First-principles data

formula  space group  method  remark  result
tungsten-titanium metallic glass (78 at.% W and 22 at.% Ti)  -  r2SCAN meta-GGA  a learned potential made the glass  E 159.222 GPa
amorphous Mo70Ni30  -  r2SCAN meta-GGA  a learned potential made the glass  E 146.767 GPa
iron-zirconium-boron metallic glass (68 at.% Fe, 14 at.% Zr and 18 at.% B)  -  r2SCAN meta-GGA  a learned potential made the glass; the density missed its lab check  E 132.453 GPa; mean coordination by solid-angle shells 12.015; mean bond length by solid-angle shells 2.572 Å
amorphous Fe89Hf11  -  r2SCAN meta-GGA  a learned potential made the glass  E 131.492 GPa
iron-tantalum-gallium-boron metallic glass (55 at.% Fe, 15 at.% Ta, 7 at.% Ga and 23 at.% B)  -  r2SCAN meta-GGA  a learned potential made the glass; the density missed its lab check  E 152.032 GPa; mean coordination by solid-angle shells 11.790; mean bond length by solid-angle shells 2.528 Å
tungsten-yttrium metallic glass (64 at.% W and 36 at.% Y)  -  r2SCAN meta-GGA  a learned potential made the glass  E 73.856 GPa
molybdenum-tungsten-hafnium-aluminum metallic glass (49 at.% Mo, 20 at.% W, 18 at.% Hf and 13 at.% Al)  -  r2SCAN meta-GGA  a learned potential made the glass  E 132.505 GPa
titanium-iridium-zirconium metallic glass (69 at.% Ti, 25 at.% Ir and 6 at.% Zr)  -  r2SCAN meta-GGA  a learned potential made the glass  E 94.944 GPa
iron-zirconium-silicon metallic glass (76 at.% Fe, 12 at.% Zr and 12 at.% Si)  -  r2SCAN meta-GGA  a learned potential made the glass; the density missed its lab check  E 111.463 GPa; mean coordination by solid-angle shells 12.475; mean bond length by solid-angle shells 2.657 Å
amorphous Ni59Zr34Cu7  -  r2SCAN meta-GGA  a learned potential made the glass; the density missed its lab check  E 91.097 GPa; mean coordination by solid-angle shells 11.883; mean bond length by solid-angle shells 2.761 Å
iron-cobalt-silicon-boron metallic glass (48 at.% Fe, 22 at.% Co, 19 at.% Si and 11 at.% B)  -  r2SCAN meta-GGA  a learned potential made the glass; the density missed its lab check  E 146.734 GPa
amorphous Zr79Nb21  -  r2SCAN meta-GGA  a learned potential made the glass  E 52.862 GPa
amorphous Fe73B17Y10  -  r2SCAN meta-GGA  a learned potential made the glass; the density missed its lab check  E 128.912 GPa; mean coordination by solid-angle shells 11.995; mean bond length by solid-angle shells 2.593 Å
iron-phosphorus metallic glass (82 at.% Fe and 18 at.% P)  -  r2SCAN meta-GGA  a learned potential made the glass; the density missed its lab check  E 125.450 GPa
Zr2Ru5Si3  Cmc21  r2SCAN meta-GGA  -  E 234 GPa; elastic anisotropy (universal index) 0.29
copper-titanium-hafnium metallic glass (50 at.% Cu, 37 at.% Ti and 13 at.% Hf)  -  r2SCAN meta-GGA  a learned potential made the glass; the density missed its lab check  E 87.763 GPa; mean coordination by solid-angle shells 12.287; mean bond length by solid-angle shells 2.768 Å
iron-titanium-boron metallic glass (71 at.% Fe, 10 at.% Ti and 19 at.% B)  -  r2SCAN meta-GGA  a learned potential made the glass; the density missed its lab check  E 165.362 GPa; mean coordination by solid-angle shells 12.135; mean bond length by solid-angle shells 2.503 Å
amorphous Mo58Ta42  -  r2SCAN meta-GGA  a learned potential made the glass  E 129.671 GPa
zirconium-tantalum-yttrium-silicon metallic glass (54 at.% Zr, 21 at.% Ta, 14 at.% Y and 11 at.% Si)  -  r2SCAN meta-GGA  a learned potential made the glass; the density missed its lab check  E 71.429 GPa; mean coordination by solid-angle shells 12.057; mean bond length by solid-angle shells 3.164 Å
tungsten-silicon-phosphorus metallic glass (70 at.% W, 16 at.% Si and 14 at.% P)  -  r2SCAN meta-GGA  a learned potential made the glass  E 191.845 GPa
cobalt-phosphorus metallic glass (86 at.% Co and 14 at.% P)  -  r2SCAN meta-GGA  a learned potential made the glass  E 140.692 GPa